r²SCAN+rVV10 gives I4/mmm In(101) on P63/mmc AuSn(0001), fit 2 a shortest nearest-neighbor distance across the interface of 2.70 Å. r²SCAN+rVV10 predicts that Fd-3m LiGa(110) on F-43m TiPtGe(110) has a shortest nearest-neighbor distance across the interface of 2.53 Å and a dipole-induced potential shift at the interface of -0.217 eV. DFT (r2SCAN) predicts that Ba6SbP3 (P21/m) has a cell volume per atom of 40.5 Å^3/atom. r²SCAN+rVV10 with HSE06 band edges gives a cubic Au (111) contact on cubic K$_{2}$O (111) (remark: this method failed a lab check: a barrier's change between two metals on one substrate) a Schottky barrier Φ$_{n}$ of 2.57 eV and a Schottky barrier Φ$_{p}$ of 0.644 eV. r²SCAN+rVV10 gives tetragonal CuBSe$_{2}$ (101) on tetragonal ZrO$_{2}$ (100) a work of separation (WoS) of 0.808 J/m2, a shortest nearest-neighbor distance across the interface of 1.94 Å and a dipole-induced potential shift at the interface of 1.04 eV. r²SCAN+rVV10 gives Ibam Ba2ZnAs2(010) on Fm-3m Mg2Ge(110) a work of separation (WoS) of 0.603 J/m2, a shortest nearest-neighbor distance across the interface of 2.95 Å and a dipole-induced potential shift at the interface of -1.81 eV. DFT (r2SCAN) predicts that AlScO$_{3}$ on a GaN substrate (remark: a learned potential made the glass) has a gate insulator density ρ$_{ins}$ of 3.22 g/cc and an optical dielectric constant of the insulator of 3.32. r²SCAN+rVV10 gives rhombohedral PtCoO$_{2}$ (01$\bar{1}$2) on orthorhombic InS (101) a shortest nearest-neighbor distance across the interface of 2.37 Å and a dipole-induced potential shift at the interface of 0.528 eV. r²SCAN+rVV10 with HSE06 band edges predicts that a tetragonal NbRu (101) contact on trigonal Te (10$\bar{1}$0) (remark: this method failed a lab check: a barrier's change between two metals on one substrate) has a Schottky barrier Φ$_{n}$ of 0.425 eV and a Schottky barrier Φ$_{p}$ of -0.0135 eV. DFT (r2SCAN) gives an amorphous SiO$_{2}$/HfO$_{2}$ gate stack with 75% W–25% Al oxide dipole layer (remark: a learned potential made the glass) a change in threshold voltage of -0.057 V, an increase in total thickness (Δd) of 3.80 Å and an energy per cation with respect to the bulk crystalline oxide of 0.223 eV. r²SCAN+rVV10 with HSE06 band edges gives a hexagonal Ti$_{3}$Al (0001) contact on tetragonal InGaP$_{2}$ (100) [zincblende (110)] (remark: this method failed a lab check: a barrier's change between two metals on one substrate) a Schottky barrier Φ$_{n}$ of 0.647 eV and a Schottky barrier Φ$_{p}$ of 1.13 eV. Measurements on Cu on InP find a Schottky barrier for electrons of 0.42 eV (single crystal, (110) face, n-type, clean UHV-cleaved surface, I-V) and a Schottky barrier for holes of 0.85 eV ((110) face, 300 K, p-type, chemically etched surface, I-V). r²SCAN+rVV10 with HSE06 band edges predicts that Fm-3m Cu(110) on F-43m InP(110) (remark: this method failed a lab check: a barrier's change between two metals on one substrate) has a Schottky barrier Φ$_{n}$ of 0.450 eV and a Schottky barrier Φ$_{p}$ of 0.932 eV.